r²SCAN+rVV10 predicts that a C_i center in aluminum antimonide (AlSb) in F-43m (remark: the spin is unsure; a lower state may be missing) has a m_loc(C), q = -1, PAW-sphere projection of 0.05 μB. DD-PBE0 on HSE06 geometries predicts that a Fe_Sn center in rutile SnO2 (charge 0, spin 2, about D2h symmetry, nucleus: O with 2 Sn at 2.03 to 2.04 Å and 1 Fe at 2.06 Å, 2.06 Å from the atom with the most spin, mean of 2 alike) has an a_iso(¹⁷O) of -20.1 MHz, an electron–nuclear dipolar coupling constant T for ¹⁷O (A∥ = A_iso + 2T) of -3.33 MHz, an electric quadrupole interaction constant eQV_zz/h of O-17 of 6.27 MHz and a net spin within the atom's Voronoi cell of 0.106 electrons. transition-state theory on rev-vdW-DF2//r²SCAN+rVV10 gives the reaction H2O(g) → OH* + H* (dissociative adsorption; OH goes to the Si adatom and H to the Si rest atom) at an adatom and the nearest rest atom (bare Si and bare Si) on clean Si(111)-2×2 with adatoms (1.54 nm² cell) (remark: r2SCAN+rVV10 missed its lab check on barriers) a lg(r/s⁻¹) per vacant site for reaction from the gas phase at 400 °C and 1 Torr of 3.7, a lg(r/s⁻¹) per vacant site for reaction from the gas phase at 600 °C and 1 Torr of 3.4, a lg(r/s⁻¹) per vacant site for reaction from the gas phase at 800 °C and 1 Torr of 3.2, a lg(r/s⁻¹) per vacant site for reaction from the gas phase at 1000 °C and 1 Torr of 3.1, a log_10 k(400 °C) for barrier crossing by the adsorbed reactant (k in s⁻¹) of 11.0 and a log_10 k(600 °C) for barrier crossing by the adsorbed reactant (k in s⁻¹) of 11.0. r²SCAN+rVV10 gives wurtzite Al0.67Sc0.33N:Zn (18.8% of cation sites) with compensating N vacancies (6.25% of N sites) (zero stress, one Al23Sc16Zn9N45 SQS supercell, best unconstrained minimum-energy path found for switching 48 f.u.) (remark: not checked against measurements) a barrier height for polarization switching of 27.0 meV per formula unit. r²SCAN+rVV10 predicts that one Pd atom on free-standing monolayer h-BN with a 21.8° tilt boundary of pentagons and heptagons, with B-B bonds (remark: this method missed its lab check) has an E_ads at the most favorable site, referenced to the isolated atom, positive for binding of 1.98 eV, an energy at the top of the pass-through barrier, relative to the atom far from the sheet of 1.78 eV, an energy of the Pd atom at its global minimum site, bulk Pd as reference of 2.46 eV, a relative energy of the pass-through transition state (zero: Pd atom in its bulk) of 6.22 eV, a relative energy of the deepest site (zero: adatom on pristine sheet) of -0.68 eV and an energy relative to an adatom on the pristine sheet at the transition state for passing through of 3.07 eV. PBE0-D3(BJ) on r²SCAN+rVV10 geometries predicts that the reaction Si-H + HBr → Si-Br + H2 of one molecule with one Si-H bond in a-SiCN:H with 39 at.% H (modeled as Si36N22C28H54) (one representative 1.49 Å bond, attacked Si coordinated by 2 H and 2 C, leaving H by 1 Si) (remark: the glass is a bond-switching model) has a calculated supercell bandgap at the Γ point prior to insertion of the molecule of 5.46 eV, a calculated reactant-state energy gap of the cell at the Gamma point (molecule alongside) of 5.42 eV, a calculated HOMO–LUMO gap of the transition-state cell at Γ of 3.86 eV and a calculated E_g(Γ) of the product cell of 5.46 eV. collision-limit rate theory on CCSD(T)//ωB97X-D3(BJ) predicts that the gas-phase ligand-exchange reaction InCl3 + SiH3N(CH3)2 → In(N(CH3)2)Cl2 + SiH3Cl (remark: not checked against measurements; no saddle was found, and the real rate may be far lower; the pair may be trapped as a complex) has an upper limit to log₁₀ k at 100 °C (high-pressure limit, k in cm³ molecule⁻¹ s⁻¹) of -15.3, an upper limit to log₁₀ k at 200 °C (high-pressure limit, k in cm³ molecule⁻¹ s⁻¹) of -14.2, an upper limit to log₁₀ k at 300 °C (high-pressure limit, k in cm³ molecule⁻¹ s⁻¹) of -13.4 and an upper limit to log₁₀ k at 400 °C (high-pressure limit, k in cm³ molecule⁻¹ s⁻¹) of -12.9. r²SCAN + SOC + Boltzmann transport with a constant relaxation time predicts that Pt7Cu in Fm-3m (r2SCAN structure) (remark: the same calculation in r2SCAN missed its lab check on Hall coefficients for a constant mean free path; the mean Hall coefficient's sign depends on the scattering that is assumed) has an ordinary Hall effect (OHE) coefficient at 295 K (weak field, negative for electrons) of 0.002 ×10⁻¹⁰ m³/C. CCSD(T)//ωB97X-D3(BJ) predicts that the gas-phase dissociative electron attachment e⁻ + AlH2(OSiH3) → AlH2 + SiH3O⁻ (remark: not checked against measurements) has a thermochemical threshold E_th(0 K) of 2.66 eV. r²SCAN ΔSCF on r²SCAN+rVV10 geometries gives an F atom (in F3S; bonded to S; one of 3 alike) of reacted SF6 (split into F3S (on Ni) and 3 × F (on Al)) on bare (110) face of NiAl (1.08 nm⁻² coverage) (remark: not checked against measurements; other products may be lower) a F 1s BE shift (after adding the work function of the surface without adsorbates, reference: F attached to S in SF6 vapor) of -3.76 eV, an initial-state contribution to the F 1s core-level shift relative to F bonded to S in gas-phase SF6, with the work function of the adsorbate-free surface added of 0.23 eV and an electronic relaxation part of the work-function-corrected fluorine 1s XPS shift vs. F attached to S in SF6 vapour (Φ of the adsorbate-free surface added) of -3.99 eV. r²SCAN+rVV10//rev-vdW-DF2 predicts that the reaction cyclo[C(CH2CH3)CH2CH2CHCH]* → EtCpH* + H* on Si-terminated IrSi(011) (axes b < a < c) (EtCpH: 1-ethylcyclopentadiene) (remark: the same calculation in rev-vdW-DF2 missed its lab check) has an energy barrier for the surface reaction from the adsorbed initial state of 1.08 eV. r²SCAN-D4/SMD//B3LYP-D4 gives acidic Si–O hydrolysis (cluster: SiF3-OSi(OSiH3)3, model for: SiO2, etchant: aq. H3O⁺) (explicit solvation by 3 further H2O, 1 mol dm⁻³ etchant, by an associative mechanism) (remark: this method missed its lab check; probably too high, as the hydronium must stay beside the bond) a ΔG of the reactant complex vs. separated reactants (25 °C) of 36.2 kJ/mol, a ΔG of TS1 for Si-O bond formation at 25 °C with respect to the separate reactants of 54.3 kJ/mol, a ΔG(INT1, adduct) at 25 °C relative to separated reactants of 44.6 kJ/mol, a second-intermediate free energy referenced to the free reactants (adduct, 25 °C) of 51.3 kJ/mol, a free energy of the third activated complex (H transfer) relative to the sum of the individual reactant free energies at 25 °C of 53.1 kJ/mol and a ΔG(INT3, adduct) vs. separated reactants at 25 °C of 49.0 kJ/mol.